Calculated properties

According to RPBE, diffusion of the interstitial B along the (112)[1-10] symmetric tilt grain boundary in θ-CuAl2 (remark: not checked against measurements) has a segregation energy from the same defect in bulk CuAl2 (negative if bound) of 0.01 eV.